Relaxed structures from a DFT study of Ga on Al's site near the interface of amorphous Al2O3 on amorphous In3GaZn2O8

They can include metastable forms and reference structures, such as a clean host or a free molecule. Learned potentials proposed many of the starting structures, and made any amorphous part.

A periodic cell (Al103Ga21In60O316Zn40), relaxed in HSE06:
540
Lattice="11 11 0 -11 11 0 0 0 26.1985" pbc="T T T"
O -3.46 9.468 0.245
O 7.539 9.464 0.242
O 0.33 10.066 0.204
O 0.328 21.052 0.204
In -2.751 3.52 0.394
In -2.755 14.524 0.392
O -5.463 7.183 0.617
O 5.53 7.184 0.609
In 2.585 3.746 0.66
In 2.582 14.751 0.655
Zn -4.07 11.229 0.797
Zn 6.926 11.222 0.8
Zn -7.394 11.332 0.772
Zn 3.594 11.337 0.763
O -1.751 5.163 1.03
Ga -5.255 5.299 1.047
O -1.758 16.167 1.025
Ga -5.258 16.302 1.043
In 3.463 7.465 1.092
O 1.311 7.712 1.134
In -1.617 9.091 1.08
O -5.002 14.192 1.136
O 5.991 14.193 1.137
In 3.467 18.46 1.096
O 1.313 18.704 1.136
In -1.617 20.083 1.075
O 3.872 5.219 1.415
In 0.105 6.008 1.417
O 3.872 16.219 1.415
In 0.102 17.003 1.413
Zn 0.061 2.407 1.615
Zn 0.059 13.407 1.609
O -1.812 2.253 1.709
O -7.728 9.666 1.748
O 3.27 9.672 1.743
O -1.814 13.257 1.707
Zn -9.666 9.704 1.949
O -7.693 13.027 1.92
O 3.3 13.03 1.917
Zn 1.333 9.712 1.95
O 1.058 3.963 2.275
O 1.052 14.969 2.268
O -1.533 7.486 2.401
O -5.134 11.128 2.428
O 5.862 11.123 2.43
O -1.535 18.484 2.401
O -2.135 10.495 2.583
O 8.863 10.489 2.578
O -10.129 11.785 2.572
O 0.867 11.79 2.576
Zn -2.526 5.72 2.728
Zn -2.529 16.721 2.727
O -4.466 5.664 2.754
In -5.632 13.127 2.773
In 5.362 13.122 2.771
O -4.47 16.667 2.752
O 3.913 7.262 3.146
O -7.087 7.257 3.151
Zn 4.133 5.167 3.419
Zn 4.13 16.166 3.421
Zn -2.12 2.7 3.542
Ga -0.667 11.08 3.509
Ga 10.333 11.077 3.499
Ga -8.645 12.527 3.477
Ga 2.353 12.531 3.478
Zn -2.118 13.7 3.54
O 0.576 6.491 3.606
In -6.742 9.429 3.585
O 0.257 9.433 3.637
In 4.262 9.435 3.577
O 0.573 17.489 3.607
O 0.255 20.43 3.636
O -1.554 4.484 4.026
O -3.832 12.954 3.955
O 7.164 12.953 3.951
O -1.556 15.485 4.024
Ga -0.791 7.725 4.11
Ga -0.793 18.724 4.109
O -4.864 8.925 4.196
O 6.136 8.926 4.197
In -3.74 10.693 4.155
In 7.261 10.693 4.156
O -6.259 14.5 4.182
O 4.738 14.498 4.178
In 0.656 4.424 4.312
Zn 2.321 7.088 4.295
O -7.476 11.33 4.293
O 3.525 11.335 4.289
In 0.652 15.424 4.309
Zn 2.316 18.087 4.296
O -0.963 1.463 4.616
In -4.566 6.897 4.584
In 6.433 6.899 4.585
O -0.96 12.47 4.622
O 2.675 5.255 4.834
O 2.67 16.254 4.833
O 1.776 2.566 4.886
O 1.773 13.569 4.889
O -2.456 7.132 4.994
O -2.457 18.131 4.995
O -8.064 8.683 5.234
O 2.942 8.687 5.23
Zn 1.186 9.477 5.392
Zn 1.181 20.477 5.391
O -2.18 10.164 5.595
O 8.815 10.162 5.6
In -4.685 13.877 5.621
In 6.309 13.877 5.616
O -4.139 4.989 5.682
O -4.139 15.989 5.682
O -0.163 8.09 5.891
O -0.165 19.087 5.891
Zn -6.667 11.497 6.046
O -4.646 11.487 5.997
Zn 4.328 11.5 6.045
O 6.348 11.491 5.995
In -2.035 4.968 6.059
In -2.037 15.97 6.058
In 3.12 3.87 6.221
In 3.112 14.877 6.228
O 0.113 4.854 6.284
O -5.836 6.928 6.262
O 5.167 6.93 6.266
O 0.112 15.845 6.285
Zn 1.163 1.581 6.525
In -1.852 12.038 6.489
In 9.152 12.037 6.488
Zn 1.161 12.584 6.529
O -6.478 13.382 6.611
O 4.513 13.386 6.611
O -2.891 2.937 6.753
In -2.121 8.396 6.828
O -2.884 13.94 6.76
In -2.121 19.395 6.832
O -9.844 10.646 6.877
O 1.171 10.649 6.876
Zn 0.372 6.57 7.067
In -7.115 8.239 7.119
In 3.889 8.248 7.117
Zn 0.37 17.564 7.066
Zn -5.143 5.462 7.311
Zn -5.141 16.462 7.312
O -0.405 2.035 7.484
O -0.402 13.005 7.511
O -1.656 6.407 7.639
O -6.678 10.27 7.598
O 4.321 10.277 7.598
O -1.656 17.404 7.639
O 2.127 2.811 7.751
O 2.119 13.822 7.762
O 1.78 7.758 7.865
O 1.776 18.747 7.87
O -3.824 8.73 7.961
O 7.173 8.731 7.959
In -4.559 10.746 8.005
In 6.442 10.748 8.001
O 4.17 4.698 8.076
O 4.164 15.702 8.077
Ga 0.931 9.464 8.23
Ga 0.927 20.456 8.228
O -2.641 11.546 8.406
O 8.362 11.548 8.404
In -6.995 13.515 8.7
In 4.002 13.517 8.701
O -0.82 9.14 8.795
O -0.822 20.131 8.795
O -4.185 4.813 8.918
O -5.042 12.703 8.937
O 5.953 12.704 8.935
In -3.22 13.768 8.861
In 7.774 13.766 8.85
O -4.179 15.811 8.921
In 0.361 2.991 9.107
In 0.363 13.997 9.113
O -6.629 7.999 9.208
O 4.37 8.012 9.21
Zn -2.37 5.583 9.25
Zn -2.366 16.583 9.254
O -1.572 3.827 9.712
O -1.561 14.832 9.723
Zn 2.253 7.507 9.815
In -4.456 8.119 9.849
In 6.542 8.127 9.849
O -9.173 9.624 9.837
O 1.825 9.636 9.843
Zn 2.243 18.497 9.824
In -7.038 10.069 9.85
In 3.962 10.08 9.854
In 4.792 5.205 10.04
O -7.713 12.027 9.962
O 3.279 12.033 9.962
In 4.785 16.21 10.04
O -4.928 10.142 10.178
O 6.074 10.152 10.172
In -1.732 11.083 10.191
In 9.263 11.085 10.199
O -0.112 1.286 10.326
Ga -0.874 8.057 10.344
Ga -0.871 19.059 10.35
O 1.783 3.77 10.384
O -2.518 7.189 10.406
O -0.125 12.31 10.368
O 1.76 14.775 10.42
O -2.518 18.198 10.4
O 0.5 6.915 10.63
Zn -9.458 11.429 10.658
Zn 1.536 11.441 10.671
O -6.415 14.256 10.711
O 4.578 14.258 10.709
O 0.494 17.911 10.654
Zn -5.053 12.648 10.933
Zn 5.941 12.646 10.932
O -3.031 12.679 10.898
O 7.961 12.676 10.891
O 3.184 6.318 11.044
O -5.024 6.505 11.129
O 5.982 6.505 11.128
O 3.175 17.311 11.055
O -1.179 9.514 11.525
O -1.178 20.515 11.532
Ga -8.049 13.827 11.567
Ga 2.952 13.837 11.581
In 1.38 5.338 11.84
In -1.809 2.978 11.885
In -1.759 13.946 11.892
In 1.373 16.339 11.882
O -7.292 9.508 12.006
O 3.722 9.522 12.015
Zn -3.172 6.424 12.162
Zn -3.159 17.444 12.152
In -6.545 7.459 12.3
In 4.462 7.468 12.292
O -8.905 12.352 12.298
O 2.106 12.356 12.31
O -0.178 3.999 12.43
O -0.185 15.012 12.515
O -3.069 4.555 12.618
O -3.026 15.567 12.591
O -4.799 8.514 12.749
O 6.208 8.52 12.745
O -5.677 12.178 12.675
O 5.356 12.206 12.697
O 2.865 4.152 12.835
Zn -5.487 10.298 12.766
Zn 5.517 10.316 12.804
O 2.887 15.155 12.858
O -0.977 1.414 13.309
Ga -1.094 8.973 13.311
O -0.952 12.416 13.336
Ga -1.089 19.974 13.319
O -2.325 7.596 13.513
O -2.316 18.59 13.52
Ga 0.842 1.456 13.599
Ga 0.869 12.456 13.627
O 0.609 8.392 13.744
In -8.539 9.448 13.666
In 2.459 9.435 13.66
O 0.612 19.399 13.763
O 0.857 5.686 13.999
O 3.394 7.515 14.011
O 0.873 16.691 14.036
O 3.394 18.531 14.021
Al -0.058 4.226 14.154
Ga -5.13 12.942 14.223
Ga 5.906 13.029 14.216
Al -0.015 15.219 14.242
Al -3.49 4.215 14.296
O -5.442 14.784 14.256
O 5.673 14.871 14.255
Ga -3.587 15.195 14.281
Zn 3.757 4.442 14.417
O -3.318 13.341 14.437
Zn 3.841 15.452 14.405
O 7.711 13.415 14.459
In -3.886 8.525 14.613
In 7.115 8.507 14.614
O -9.636 10.975 14.565
O 1.365 10.953 14.566
O 0.937 2.899 14.738
O -4.66 10.478 14.69
O 6.358 10.455 14.692
O -1.583 9.938 14.833
O 9.415 9.944 14.838
O 0.985 13.881 14.777
O -1.567 4.495 15.036
Al 0.728 7.095 14.952
Al 0.742 18.107 14.979
In -1.831 12.082 15.236
In 9.144 12.089 15.216
O -1.437 15.444 15.289
O -3.731 5.697 15.369
O -3.714 16.704 15.419
O -7.94 9.389 15.733
O 3.062 9.369 15.728
O 4.035 5.769 15.927
O -0.812 7.259 15.866
Al -7.367 7.639 15.867
Al 3.624 7.624 15.859
O 5.265 12.571 15.943
O 4.05 16.777 15.917
O -0.801 18.273 15.888
Al -2.039 5.965 15.956
O -5.384 7.686 15.961
O 5.612 7.677 15.962
O -5.763 12.551 15.967
Al -2.026 16.984 16.035
O 1.902 6.877 16.217
O 1.921 17.889 16.236
O 3.001 3.537 16.289
Al -1.242 8.967 16.313
Al -9.175 10.543 16.273
Al 1.831 10.522 16.269
Al -4.841 11.06 16.323
Al 6.156 11.062 16.31
O 3.039 14.534 16.3
Al -1.242 19.98 16.322
Al -5.236 5.862 16.41
Al 5.742 5.867 16.441
Al 1.209 2.655 16.5
O -2.933 8.488 16.63
O 8.071 8.471 16.635
Al 1.257 13.641 16.55
O -0.621 2.082 16.683
Al 2.359 5.201 16.722
O -0.584 13.058 16.708
Al 2.395 16.202 16.713
O -3.158 11.41 16.799
O 7.837 11.41 16.802
O 0.288 9.723 16.933
O 2.092 12.134 16.879
O -8.959 12.163 16.892
O 0.285 20.743 16.938
O 0.642 4.324 17.049
Al -6.463 13.875 16.961
Al 4.56 13.869 16.97
O 0.69 15.337 17.044
O -5.274 15.191 17.241
O 5.741 15.191 17.236
Al -1.21 14.64 17.287
Al -1.227 3.591 17.407
O -5.503 9.85 17.414
O 5.494 9.849 17.405
O -2.113 5.172 17.538
Al -4.471 8.28 17.504
Al 6.529 8.282 17.507
O -2.11 16.221 17.633
O -2.951 13.921 17.778
O 8.039 13.901 17.843
O -7.158 7.767 17.872
O 3.836 7.754 17.874
O -4.383 6.42 17.976
O -4.404 17.426 17.989
Al -3.735 4.475 18.124
Al -3.739 15.47 18.128
O -8.416 10.286 18.219
O 2.586 10.259 18.226
Al -6.928 9.42 18.345
Al 4.079 9.407 18.348
Al -3.082 12.274 18.334
Al 7.913 12.245 18.354
O 2.529 5.319 18.47
O 4.213 13.039 18.463
O -6.811 13.064 18.465
O 2.554 16.322 18.464
Al 0.825 9.636 18.672
Al 2.549 12.138 18.712
Al -8.466 12.162 18.72
Al 0.826 20.649 18.675
O 1.418 2.596 18.829
O 1.44 13.589 18.769
Al 2.69 6.98 18.967
Al 2.689 17.985 18.953
Al 1.086 4.391 19.1
O -0.785 14.529 19.129
Al 1.089 15.395 19.06
O -0.808 3.517 19.197
O 1.309 8.019 19.171
O 6.465 11.63 19.172
O -4.536 11.659 19.154
O 1.318 19.036 19.17
O -4.199 8.563 19.256
O 6.803 8.565 19.259
O -0.86 9.122 19.273
O -0.861 20.123 19.268
O -1.681 11.924 19.357
O 9.324 11.912 19.372
O 0.044 16.794 19.442
O 0.022 5.78 19.458
O 0.775 11.232 19.541
Al -0.12 12.886 19.493
Al -0.121 1.876 19.556
O -10.225 11.23 19.572
Al -3.806 6.835 19.704
Al -3.805 17.834 19.709
O -3.515 4.777 19.879
Al -0.356 7.468 19.915
O -3.532 15.768 19.88
Al -1.573 16.07 19.895
Al -0.352 18.471 19.907
Al -1.583 5.07 19.963
O -2.094 6.839 20.039
Al -5.936 12.587 19.969
Al 5.069 12.575 19.977
O -2.091 17.839 20.027
O -6.491 9.402 20.136
O 4.512 9.394 20.141
Al -1.536 10.395 20.25
Al -4.643 10.035 20.277
Al 6.36 10.027 20.292
Al 9.469 10.381 20.265
O -7.664 11.922 20.405
O 3.338 11.911 20.403
O 3.412 6.81 20.562
O 3.413 17.816 20.551
O 1.813 4.347 20.92
O -5.088 6.428 20.884
O 5.912 6.43 20.89
O 1.821 15.337 20.891
O -5.112 13.874 20.978
O 5.896 13.874 20.974
O -3.049 10.249 21.05
O 7.957 10.243 21.065
O 0.433 12.935 21.241
O 0.426 1.925 21.293
Al -6.198 7.808 21.293
Al 4.806 7.806 21.301
Al -4.881 15.672 21.327
Al 6.113 15.675 21.331
Al 0.932 11.223 21.444
O -5.447 11.408 21.373
O 5.554 11.407 21.388
O 2.053 9.855 21.544
Al -7.222 10.527 21.474
Al 3.77 10.513 21.478
Al -10.063 11.211 21.471
O -1.182 4.66 21.639
O 0.127 7.459 21.628
O -8.933 9.854 21.557
O -1.186 15.666 21.593
Al 2.919 16.524 21.634
O 0.125 18.466 21.62
Al 2.92 5.53 21.661
O -0.611 10.442 21.727
O 10.394 10.427 21.742
O -4.863 8.835 21.958
O 6.14 8.836 21.966
Al 1.35 3.125 22.101
Al 1.346 14.125 22.074
O 4.333 4.602 22.227
O 4.337 15.606 22.215
Al -4.508 12.714 22.304
Al 6.488 12.72 22.304
Al 1.671 8.187 22.389
Al 1.677 19.175 22.387
Al 0.085 5.783 22.526
Al 0.075 16.78 22.49
O -7.404 8.28 22.588
O 3.595 8.304 22.583
Al -3.472 9.614 22.637
Al 7.531 9.609 22.651
O -2.851 13.324 22.687
O 8.146 13.319 22.7
O -3.844 4.876 22.841
O 1.857 6.338 22.813
O -3.843 15.877 22.836
O 1.849 17.32 22.789
Al -2.199 4.127 22.99
O -8.268 13.432 23.022
O 2.732 13.447 23.01
Al -2.188 15.144 22.964
O 0.614 4.074 23.344
O -7.039 10.94 23.285
O 3.955 10.945 23.284
O 0.593 15.063 23.318
Al -0.584 10.022 23.417
O -10.008 11.426 23.441
O 0.989 11.448 23.418
Al -0.58 21.006 23.432
O -2.057 8.927 23.453
O -4.002 11.107 23.549
Al -6.881 14.412 23.52
Al 4.118 14.423 23.517
O -2.056 19.917 23.464
O 7.008 11.108 23.565
O -5.439 13.4 23.69
O 5.559 13.404 23.69
O -1.235 16.902 23.728
O -1.224 5.914 23.756
O 0.71 8.835 23.857
Al -8.374 11.868 23.882
Al 2.62 11.883 23.868
O 0.713 19.815 23.859
O -6.032 6.446 24.106
O 4.97 6.463 24.087
Al -4.483 5.778 24.244
Al -6.896 7.913 24.215
Al 4.1 7.926 24.211
Al -4.488 16.777 24.235
Al -5.611 10.814 24.332
Al 5.384 10.82 24.332
Al -2.462 12.546 24.253
Al 8.517 12.511 24.256
Al -1.796 7.408 24.402
Al -1.795 18.392 24.4
O -1.674 3.374 24.608
O -1.193 11.337 24.554
O 9.805 11.326 24.563
O -1.676 14.376 24.596
O -3.487 7.138 24.832
O -5.657 9.112 24.811
O 5.344 9.119 24.808
O -3.487 18.132 24.832
Al 0.061 3.827 24.974
Al 0.062 14.828 24.956
O 2.776 8.058 25.347
Al 0.509 11.595 25.346
O -7.009 14.386 25.305
O 3.99 14.392 25.301
O 2.779 19.047 25.35
Al 0.511 0.589 25.355
O 2.326 11.61 25.541
O -4.415 4.639 25.596
Al 0.975 8.417 25.618
O -8.67 11.601 25.555
O -3.556 12.799 25.639
O 7.439 12.795 25.648
Al -5.332 13.579 25.589
Al 5.664 13.581 25.592
O -4.426 15.641 25.59
Al 0.978 19.402 25.619
O -0.783 7.79 25.784
Al -4.497 8.223 25.816
Al 6.502 8.221 25.809
O -5.826 11.76 25.824
O 5.168 11.764 25.825
O 0.429 13.311 25.848
O -0.78 18.77 25.782
O 0.433 2.306 25.855
O 1.01 4.918 25.985
O 1.008 15.919 25.971
